{"compound": "AlInO3", "space_group": "C2/m", "system": "(100)-oriented surface, film 12.8 angstroms in thickness", "method": "GGA-PBE", "ionization potential [eV]": 6.64}
{"compound": "CdMgCl4", "system": "V_Cl[0] (next to 1 Cd and 2 Mg) in a sheet, 24-atom simulation cell", "method": "GGA-PBEsol", "remark": "doubtful", "ionization potential [eV]": 5.13}
{"compound": "Nb2O5", "space_group": "Pmmn", "system": "(010)-oriented surface, film 6.4 angstroms in thickness", "method": "GGA-PBEsol", "ionization potential [eV]": 5.80, "experiment": "Nb2O5 (phase not stated): ionisation energy 7.79 eV"}
{"compound": "BiCsF6", "space_group": "R-3", "system": "(11-20)-oriented surface, film 8.2 angstroms in thickness", "method": "r²SCAN+rVV10", "ionization potential [eV]": 10.13}